r2SCAN+rVV10 predicts that the 180° domain wall on (010) in polar orthorhombic (Pca21) ZrO2 (with the tetragonal pattern reversed and the polar layers shifted by half a cell, at +2% biaxial strain across the polar axis) (remark: not checked against measurements) has an areal energy density of the domain wall of 250.6 mJ/m², a rigid-wall hopping barrier for one step, O staying in its cation tetrahedron of 287.8 mJ/m², a change in polarization across the wall, with oxygen staying in its cation tetrahedron of 91.0 μC/cm² and an expansion normal to the domain wall of 3 pm.
HSE06 on r2SCAN+rVV10 geometries gives the 180° domain wall on (010) in polar orthorhombic (Pca21) HfO2 (with the tetragonal pattern kept and the polar layers shifted by half a cell, strained across the polar axis by 0% along a and -3% along b) (remark: not checked against measurements) an areal energy density of the domain wall of 426.2 mJ/m² and a rigid-wall hopping barrier for one step, O staying in its cation tetrahedron of 51.2 mJ/m².